DFT results

According to r2SCAN, W4Rh5Cu [Pmmm] has a real part of the dielectric function at 633 nm of -1.3 and an imaginary part of the dielectric function at 633 nm of 36. According to r2SCAN, intermetallic Sc2Pd3Ga [No. 164] has a real part of the dielectric function at 633 nm of -5.4 and an imaginary part of the dielectric function at 633 nm of 6.6. At the r2SCAN level, intermetallic CuAgZn [No. 12] shows a real part of the dielectric function at 633 nm of -16 and an imaginary part of the dielectric function at 633 nm of 2.8. According to r2SCAN, La2MgIr4Sb3 (lanthanum magnesium iridium antimonide) [No. 115] has a real part of the dielectric function at 633 nm of 5.5 and an imaginary part of the dielectric function at 633 nm of 17.